First-principles data

| Formula | Symmetry | Case | Functional | Remark | Result |
|---|---|---|---|---|---|
| polar orthorhombic (Pca21) ZrO2 with Ti on 25% of the cation sites | - | stress-free, one quasi-random Zr24Ti8O64 cell, uniform polarization reversal with oxygen crossing the cation planes, through Pbcm | r²SCAN+rVV10 | not checked against measurements | switching barrier 91.7 meV per formula unit; energy of the reversed state relative to the start, with the dopants left in place -1.7 meV per formula unit; spontaneous polarization (half the charge switched along c) 79.2 μC/cm² |
| Mo5Si3 | I4/mcm | Si vacancy, the 4a Si site | r²SCAN + dilute-defect thermodynamics | not checked against measurements | effective formation energy at low temperature (stoichiometric crystal) 1.56 eV |
| CH2N* → HCN* + H* on Hf/N-terminated HfN(100) | - | - | RPBE//rev-vdW-DF2 | not checked against measurements; the program warned about an electronic state | reaction energy (each species adsorbed separately) 0.05 eV |
| dissociative (e,2e) reaction of gas-phase AlFCl leading to neutral AlF and the Cl⁺ ion | - | - | B2GP-PLYP-D3(BJ)//ωB97X-D3(BJ) | not checked against measurements | thermochemical threshold energy at 0 K 15.78 eV |
| monoclinic (P21/c) ZrO2 with Y on 6.25% of the cation sites, Si on 3.12% of the cation sites and compensating vacancies on 1.56% of the O sites | - | stress-free, one quasi-random Zr29Y2SiO63 cell | DFT (LDA) | - | mean static permittivity (at fixed strain) 19.1; lowest principal static permittivity (at fixed strain) 16.3; middle principal static permittivity (at fixed strain) 19.2; highest principal static permittivity (at fixed strain) 21.6 |
| diamond cubic Si | - | complex of H at an interstitial site and Pd at a substitutional site, charge 0, spin 1/2, about C1 symmetry, nucleus: Si with 4 Si at 2.35 to 2.37 Å, 5.89 Å from the atom with the most spin | DD-PBE0 on HSE06 geometries | - | net spin on the atom (in its Voronoi cell) 0.026 electrons |
| dehydrated surface of amorphous SiO2 bearing strained, exposed Si centers and 1.4 free OH groups per square nanometer | - | reaction SnCl4 → SnCl3* + Cl* (opening one of the surface's Si-O bonds), 1.45 nm² cell | r²SCAN+rVV10 | not checked against measurements; one patch of a glass that a learned potential made; the slab has a lower form | reaction energy (from the separated reactants to the adsorbed products) -2.51 eV |
| C | Fd-3m | interstitial C next to interstitial H, charge 0, spin 1/2, about Cs symmetry, nucleus: C with 4 C at 1.50 to 1.56 Å, 2.21 Å from the atom with the most spin, mean of 2 alike | hybrid DFT (HSE06) | - | isotropic ¹³C hyperfine coupling a 40.1 MHz; axial ¹³C hyperfine coupling b (A∥ = a + 2b) 3.62 MHz; net spin on the atom (in its Voronoi cell) 0.031 electrons; net s spin on the atom (in its PAW sphere) 0.006 electrons; net p spin on the atom (in its PAW sphere) 0.015 electrons |